r2SCAN + Kubo-Greenwood on PBEsol geometries run on orthorhombic TiSi2 (space group Fddd, No. 70), randomly distributed Ru_Ti substitutional defects, mean over directions with stationary atoms, defect-to-lattice-site ratio 6.2:100, or 19% of the titanium positions finished: residual resistivity ρ_0 = 198 μΩ·cm, specific residual resistivity of the defects ρ_0/c = 32 μΩ cm per % of sites